Calculated properties

AcInGe in I4_1md, No. 109 by r²SCAN -> density 7.93 g/cm³, energy above competing phases 29 meV/atom, cohesive energy 3.94 eV/atom, states at Fermi level 0.29 per eV per atom
W–6Os strained −0.6% glide, +1% normal by VASP (PBE) with the Peierls-Nabarro model -> shear modulus 160 GPa, tetragonal shear modulus C′ 165 GPa, Peierls stress 3.03 GPa
Re3P7(211) in Im-3m, No. 229 by r²SCAN -> work function 5.0 eV
ZrGe in Pnma by r²SCAN -> magnetic moment 0.0 μB/atom